Simulation summary

Calculations on the reaction Rh(acac)(cod)* → Rh(cyclo[CH2CH2CHCHCH2CHCHCH])(acac)* + H* on Rh(111) precovered with 5.7 CO per nm² (1.57 nm² cell, acac: acetylacetonate, cod: 1,5-cyclooctadiene) with optB88-vdW//rev-vdW-DF2 (remark: the same calculation in rev-vdW-DF2 missed its lab check on clean surfaces' barriers) yield an activation barrier from the adsorbed reactant of 0.91 eV and an energy of the transition state less that on the clean surface, both relative to the gas of -0.37 eV.